First-principles data

[BLYP] cubic Zr6AgGa (Pm-3, No. 200): volume = 22.1 Å³/atom